## tetragonal Co2UP2 (space group P4/nmm)
r²SCAN results
Drude plasma energy ħΩ_p: 2.69 eV
Fermi velocity vF (rms): 3.00 ×10⁵ m/s
ρ0 × λ: 22.1 ×10⁻¹⁶ Ω m²
min. plasma freq.: 1.00 eV
largest intraband plasma frequency: 3.21 eV
resistivity–mean free path product along the best axis: 15.5 ×10⁻¹⁶ Ω m²

## cubic MoNaCs2F6 (space group Fm-3m)
r2SCAN+U results
average Bader volume of Cs: 31.2 Å³
average Bader volume of Na: 8.4 Å³
average Bader volume of Mo: 12.3 Å³
average Bader volume of F: 15.0 Å³